First-principles data

r²SCAN predicts that ZrGa2Al (space group No. 123) has a mean atomic volume of 17.0 Å³ per atom.